At the HSE06 level, a Si–Si defect pair (Si$_{\mathrm{Al}}$–Si$_{\mathrm{Al}}$) in theta-Al$_{2}$O$_{3}$ (charge +1, spin 1/2, on the Al site with 4 O at a mean 1.77 Å and the Al site with 4 O at a mean 1.77 Å, about Cs symmetry, nucleus: O with 1 Si at 1.67 Å and 2 Al at 1.92 Å, 1.67 Å from the atom with the most spin, mean of 2 alike) (remark: this charge is never the stable one) shows an isotropic hyperfine interaction with the oxygen-17 nucleus of -70.4 MHz, an electron–nuclear dipolar coupling constant T for ¹⁷O (A∥ = A$_{iso}$ + 2T) of -7.24 MHz, a Voronoi spin population of the atom of 0.057 electrons, a site-projected net spin of s character (PAW sphere) of 0.008 electrons and a p-projected spin magnetization within the atom's PAW sphere of 0.031 electrons. According to PBEsol on HSE06 geometries, Sc on Hf's site next to Si on Hf's site in HfO2 (Pca21) (charge -2, spin 1/2, about C1 symmetry, nucleus: O with 1 Si at 1.70 Å and 2 Hf at 2.09 to 2.24 Å, 1.7 Å from the atom with the most spin) (remark: the electron may be partly the host's own) has an isotropic hyperfine interaction with the oxygen-17 nucleus of -36.7 MHz, an electron–nuclear dipolar coupling constant T for ¹⁷O (A∥ = A$_{iso}$ + 2T) of -6.11 MHz and a Voronoi spin population of the atom of 0.040 electrons. At the r²SCAN on HSE06 geometries level, a Te-for-O substitution (Te$_{\mathrm{O}}$) in monoclinic ZrO$_{2}$ (P2$_{1}$/c) (charge +1, spin 1/2, on the O site with 3 Zr at a mean 2.09 Å, about C1 symmetry, nucleus: O with 3 Zr at 2.05 to 2.18 Å, 3.24 Å from the atom with the most spin) (remark: this charge is never the stable one; in a test radical the isotropic part was over 25% off the all-electron value) shows an isotropic hyperfine interaction with the oxygen-17 nucleus of -7.26 MHz and an electron–nuclear dipolar coupling constant T for ¹⁷O (A∥ = A$_{iso}$ + 2T) of -2.78 MHz.